Computed values

CH₃C(CH₂)OH adsorbed on the Ru(0001) surface | r2SCAN+rVV10//rev-vdW-DF2 (remark: the same calculation in rev-vdW-DF2 missed its lab check on binding energies) | harmonic free energy of adsorption at 10 Pa (200 °C): -0.54 eV | harmonic free energy of adsorption at 10 Pa (300 °C): -0.26 eV | harmonic free energy of adsorption at 10 Pa (400 °C): 0.02 eV
α-cristobalite SiO2(101) with 4.9 single silanols per nm², reaction O-GaMe2* → O-Ga(CH2)* + CH4 (hydrogen transfer between ligands; following O-H* + GaMe3 → O-GaMe2* + CH4; the grafted Ga is bonded to one O and one OH of the surface), 1.63 nm² cell | r2SCAN+rVV10 (remark: other bonds change too) | zero-point correction to the reaction energy (to the separated products): 0.00 eV